Task: estimate the GGA-PBEsol result for Nb<sub>2</sub>Ta<sub>5</sub> (I4/mmm) ((001) plane strained biaxially by -1.5%) (remark: doubtful: the k-mesh, or the interpolation on it, may be too coarse).
Answer: density of electronic states g(E) within roughly 0.2 eV on either side of the Fermi level 1.335 states/eV per atom

Q: What does GGA-PBEsol give for YHf3N4 (P63/mmc)?
A: The B<sub>0</sub> is 247 GPa.

Task: estimate the SCAN result for elpasolite CABB ((001) plane strained biaxially by +1.2%).
Answer: V/N 36.5 Å^3/atom

Q: What does HSE give for hafnon (hafnium orthosilicate) (ε_[001] = +1%, uniaxial) (remark: doubtful: two programs disagree under PBEsol)?
A: The minimum first-shell coordination distance d<sub>min</sub> of Hf is 2.103 angstrom.